crystal & space group & functional & result \\
\hline
Fe₂Ni₃ & C2/m & r²SCAN & magnetic moment at the Fe site 3.03 Bohr magnetons \\
Cs₂PuBr₄F₂ & P1̄ & r²SCAN+U & magnetic moment at the Pu site 3.48 Bohr magnetons \\
K2Au2NpTe4 & C2/m & r²SCAN+rVV10 & magnetic moment at the Np site 3.61 Bohr magnetons \\
Fe6CoRu & R-3m & r²SCAN & magnetic moment at the Co site 1.99 Bohr magnetons; magnetic moment at the Ru site 0.88 Bohr magnetons \\
CuMnOsO₆ & P3̄1c & r²SCAN+U & magnetic moment at the Cu site -0.53 Bohr magnetons; magnetic moment at the Mn site 2.74 Bohr magnetons; magnetic moment at the Os site 0.77 Bohr magnetons \\
VSb3(PO4)6 & R3 & r²SCAN+U & magnetic moment at the V site 1.56 Bohr magnetons \\
FeNiPtCu & I4̄m2 & r²SCAN & magnetic moment at the Fe site 3.30 Bohr magnetons; magnetic moment at the Ni site 0.71 Bohr magnetons; magnetic moment at the Pt site 0.33 Bohr magnetons; magnetic moment at the Cu site 0.05 Bohr magnetons \\
Tl₂MnTi₂Se₆ & C2/m & r²SCAN+rVV10 & magnetic moment at the Mn site 4.25 Bohr magnetons; magnetic moment at the Ti site 0.18 Bohr magnetons \\
Ba2MnPuO6 & Fm-3m & r²SCAN+U & magnetic moment at the Mn site 3.85 Bohr magnetons; magnetic moment at the Pu site 2.63 Bohr magnetons; magnetic moment at the O site -0.08 Bohr magnetons \\
Ni3FeSn2(PO4)6 & R3 & r²SCAN+U & magnetic moment at the Fe site 3.94 Bohr magnetons \\
CrAu₁₄Zn & Amm2 & r²SCAN & magnetic moment at the Cr site 3.83 Bohr magnetons \\
HfNi5 & F-43m & r²SCAN & magnetic moment at the Hf site -0.09 Bohr magnetons \\